DFT results

Formula & Space group & System & Functional & Remark & Result \\
\hline
amorphous gallium zinc oxide with an atomic Ga:Zn ratio of 5:1 & - & O atom (bonded to 3 Ga at 1.82 to 1.91 Å), defect-free, quenched sample 5 & r2SCAN with semicore states & such values missed their lab check; a learned potential made the glass & C_Q (e²qQ/h) of ¹⁷O 6.13 MHz \\
rutile SnO$_2$ & P4$_2$/mnm & substitutional Co impurity at the Sn site, charge -1, spin 2, about D2h symmetry, nucleus: Sn with 6 O at 2.03 to 2.09 Å, 3.68 Å from the atom with the most spin, mean of 4 alike & HSE06 & the isotropic part lacks core polarization & ¹¹⁹Sn isotropic hyperfine parameter -2.23 MHz; anisotropic ¹¹⁹Sn hyperfine coupling constant b (A∥ = a + 2b) -1.05 MHz \\
cubic BAs & - & interstitial W, neutral, 1e20 defects/cm³ & PBEsol (partly with r2SCAN force constants) + T-matrix and Boltzmann transport & the same calculation in r2SCAN missed its lab check; from a small supercell, whose images affect the defect strongly; the force constants are rough & phonon thermal conductivity at 300 K with mean free paths limited to 20 nm by boundary scattering 12.7 W/(m K); phonon thermal conductivity at 300 K with mean free paths limited to 100 nm by boundary scattering 23.5 W/(m K); phonon thermal conductivity at 300 K with mean free paths limited to 1000 nm by boundary scattering 35.5 W/(m K) \\
protonolysis channel of the gas-phase YCl$_3$ + CH$_3$CH(CH$_3$)OH reaction leading to Y(CH$_3$CH(CH$_3$)O)Cl$_2$ + HCl & - & - & collision-limit rate theory on PBE0-D3(BJ)//ωB97X-D3(BJ) & the same calculation in ωB97M-V missed its lab check on rates; no saddle was found, and the real rate may be far lower; the pair may be trapped as a complex & upper limit to log₁₀ k at 100 °C (high-pressure limit, k in cm³ molecule⁻¹ s⁻¹) -14.3; upper limit to log₁₀ k at 200 °C (high-pressure limit, k in cm³ molecule⁻¹ s⁻¹) -13.4; upper limit to log₁₀ k at 300 °C (high-pressure limit, k in cm³ molecule⁻¹ s⁻¹) -12.8; upper limit to log₁₀ k at 400 °C (high-pressure limit, k in cm³ molecule⁻¹ s⁻¹) -12.4 \\
amorphous oxide with a metal composition of In:Ga:Zn = 2:1:2 & - & O atom (neighbours Ga at 1.90 Å (which has 4 O), Zn at 2.07 Å (5 O), In at 2.08 Å (4 O), Zn at 2.08 Å (3 O); 2.57 Å from the defect) at interstitial H (charge -1; as H on metal; nearest metals Zn at 1.6 Å, In at 2.1 Å, In at 2.6 Å, In at 3.0 Å and In at 3.4 Å) & HSE06 ΔSCF on r2SCAN geometries & not checked against measurements; a learned potential made the glass; usually not the lowest form at this charge; without the cell's charged background, about 0.2 eV higher per unit of positive charge & O 1s chemical shift in binding energy, referenced to the average of all O sites in the defect-free film -0.03 eV \\
4H-SiC & - & substitutional Au impurity at the Si site, 4H polytype, charge -1, spin 1, on the hexagonal site of Si, about Cs symmetry, nucleus: Au with 4 C at 2.13 to 2.14 Å, part of the defect and with the most spin & r2SCAN on HSE06 geometries & the ground state is unsure & spin-up minus spin-down electron count in the atom's Voronoi cell 0.441 electrons \\
a free-standing (001) film of 3 cation layers cut from polar orthorhombic (Pca21) ZrO2 & - & polar axis c, bare & r2SCAN on r2SCAN+rVV10 geometries & not checked against measurements & energy of the parent bulk crystal relative to the bulk monoclinic (P21/c) phase 50.0 meV per cation \\
MoC & P-6m2 & added In atom, having taken the site of one C, which it pushed off & r²SCAN & - & q$_{Bader}$(In) 0.24 e; magnetic moment on the In atom 0 Bohr magnetons; relaxation volume 22.5 Å3; d$_{min}$(In-C) 2.10 Å; d$_{min}$(In-Mo) 2.34 Å \\
splitting of chemisorbed Rh(C$_2$H$_4$) into a rhodium adatom and adsorbed C$_2$H$_4$ on Rh(100) & - & - & harmonic transition-state theory on optB88-vdW//rev-vdW-DF2 & the same calculation in rev-vdW-DF2 missed its lab check on barriers; an earlier saddle may be higher & log10 k$_f$(200 °C) in s⁻¹ 8.6; log10 k$_f$(300 °C) in s⁻¹ 9.3; log10 k$_f$(400 °C) in s⁻¹ 9.7; lg(k$_{rev}$/s⁻¹) at 300 °C, site-normalised, unit coverages 10.2 \\
amorphous In-Zn oxide (In:Zn = 2:1) & - & O atom (bonded to 4 In; 3.43 Å from the defect) at an O vacancy (charge 0; the missing O was bonded to 4 In; nearest metals In at 1.7 Å, In at 2.4 Å, In at 2.5 Å, In at 2.8 Å and Zn at 3.7 Å) & r²SCAN & not checked against measurements; a learned potential made the glass; includes a lasting rearrangement of the glass; with the core hole its sign may differ & initial-state chemical shift of the O 1s binding energy from its mean in the defect-free film 0.15 eV; initial-state oxygen 1s core-electron binding energy minus that of the same atom without the defect 0.54 eV \\
GaN & - & substitutional Be impurity at the Ga site paired with a substitutional Be impurity at the Ga site, charge -1, spin 1/2, about Cs symmetry & r2SCAN on HSE06 geometries & - & total beryllium spin population 0.00 electrons; total gallium spin population -0.01 electrons; total nitrogen spin population 1.01 electrons \\
amorphous HfO2 with 6.7 OH per nm², then modified (added HCl: 0.8 per nm²) & - & recoil ejection of Cl from the surface, kick along the outward normal to the Cl atom, which has 1 Cl-Hf bond to the surface and lies 1.27 Å below the highest atom, 1.19 nm² cell at 0 K, one trajectory after a recoil of 6.928 eV & r2SCAN molecular dynamics & a learned potential made the glass & perpendicular kinetic energy E$_⊥$ of Cl at 8.7 fs 6.52 eV; perpendicular kinetic energy E$_⊥$ of Cl at 17.7 fs 5.84 eV; perpendicular kinetic energy E$_⊥$ of Cl at 26.7 fs 5.25 eV; perpendicular kinetic energy E$_⊥$ of Cl at 35.7 fs 4.77 eV; perpendicular kinetic energy E$_⊥$ of Cl at 46.2 fs 4.31 eV; perpendicular kinetic energy E$_⊥$ of Cl at 56.7 fs 3.91 eV \\
amorphous In-Ga-Zn oxide (In:Ga:Zn = 1:3:6) & - & Zn atom (bonded to 4 O; 2.54 Å from the defect) at interstitial H (charge -1; as H on metal; nearest metals In at 1.8 Å, Zn at 1.9 Å, Zn at 2.5 Å, Zn at 3.0 Å and Zn at 3.0 Å) & HSE06 on r2SCAN geometries & such values missed their lab check; a learned potential made the glass; usually not the lowest form at this charge & zinc-67 quadrupolar coupling C_Q -19.9 MHz \\
tungsten (100) surface, bare before adsorption, with 10.0 × 10¹⁴ F atoms/cm² adsorbed & - & reaction 1/2 F2(g) → F(surface), 0.80 nm² cell & r2SCAN+rVV10 & this method missed its lab check; r2SCAN+rVV10's magnetism here may be an artefact & cumulative average reaction energy up to this coverage, starting from zero -4.76 eV; coverage-averaged reaction energy, 7.5 nm⁻² → this coverage -4.66 eV \\
the reaction AlH2Br* → AlHBr* + H* on Al-terminated D023-ZrAl3(110) & - & - & r2SCAN+rVV10//rev-vdW-DF2 & the same calculation in rev-vdW-DF2 missed its lab check & transition-state energy relative to the adsorbed reactant 0.42 eV; apparent activation energy relative to the gas-phase reactant -2.04 eV \\
SiO$_2$(101) surface (α-cristobalite) bearing 4.9 OH/nm² as single silanols & - & reaction O-MoCl4* + H2O2 → O-MoCl3(OOH)* + HCl (co-reactant's ligand exchange; following O-H* + MoCl5 → O-MoCl4* + HCl; the grafted Mo is bonded to one O of the surface), 1.63 nm² cell & transition-state theory on RPBE//r2SCAN+rVV10 & r2SCAN+rVV10 missed its lab check on barriers; a lower path may exist; the saddle may be that of another motion & log10 of the gas-surface reaction rate in s⁻¹ per free site at a reactant gas pressure of 1 Torr and 100 °C -5.1; log10 of the gas-surface reaction rate in s⁻¹ per free site at a reactant gas pressure of 1 Torr and 200 °C -3.7; log10 of the gas-surface reaction rate in s⁻¹ per free site at a reactant gas pressure of 1 Torr and 300 °C -2.8; log10 of the gas-surface reaction rate in s⁻¹ per free site at a reactant gas pressure of 1 Torr and 400 °C -2.1; log10[k(100 °C)/s⁻¹], starting from the adsorbed state 5.4; log10[k(200 °C)/s⁻¹], starting from the adsorbed state 7.2 \\